| Crystal | Symmetry | Theory | Formation energy [eV per atom] |
|---|---|---|---|
| CF₂Sc₂ | R3̄m | vdW-DF2 | -2.78 |
| BaHfSb₂ | R3̄m | PBEsol | -0.75 |